Crystal  Space group  Theory  Magnetic moment [μB/atom]
Pd2PBr  P-4m2  hybrid DFT (HSE06)  0.00
Cs3Li2GeAsP2  Cmcm  rev-vdW-DF2  0.00
Ni<sub>2</sub>TiSi<sub>2</sub>O<sub>8</sub>  #14  r2SCAN+U  0.00
Ti<sub>4</sub>Sn<sub>14</sub>IrTaO<sub>40</sub>  #2  r2SCANh  0.00
SiAsSe  #52  HSE06+D3  0.00
SrLa<sub>2</sub>O<sub>4</sub>  #122  DFT (r2SCAN)  0.00
Ti<sub>5</sub>Pd<sub>25</sub>Te<sub>8</sub>  #87  DFT (r2SCAN)  0.00
ZrSn  #63  DFT (r2SCAN)  0.00
chalcopyrite silver gallium ditelluride  -  r2SCAN+rVV10  0.00
BeB<sub>12</sub>H<sub>12</sub>  #148  DFT (r2SCAN)  0.00
TiRu2Ga2  I4/mmm  DFT (r2SCAN)  0.00
Ta<sub>2</sub>RuAu  #129  DFT (PBEsol)  0.00
Rb3PO4  Pmmn  DFT (r2SCAN)  0.00
Mg<sub>2</sub>CrV<sub>6</sub>O<sub>12</sub>  #9  hybrid DFT (HSE06)  0.00
Ag<sub>4</sub>Zn<sub>7</sub>Al<sub>4</sub>SnTe<sub>16</sub>  #81  HSEsol  0.00
Li7Pt2Ag9Sn6  P3m1  DFT (r2SCAN)  0.00
ZnTcO3F3  Pmn21  r2SCAN+rVV10  0.00
Cd<sub>6</sub>ZnSb<sub>2</sub>Te<sub>4</sub>  #5  r2SCAN+rVV10  0.00
Bi<sub>3</sub>SCl<sub>7</sub>  #156  r2SCAN+D4  0.00
NaLi<sub>11</sub>CuAu<sub>5</sub>Sn<sub>6</sub>  #156  r2SCAN+rVV10  0.00
TlCuIn<sub>2</sub>S<sub>4</sub>  #121  DFT (PBEsol)  0.00
ordered MgTe<sub>0.875</sub>S<sub>0.125</sub>  #215  HSEsol  0.00
Hf<sub>12</sub>N<sub>13</sub>  #87  DFT (r2SCAN)  0.00
Fe<sub>4</sub>CoAl  #123  DFT (r2SCAN)  2.01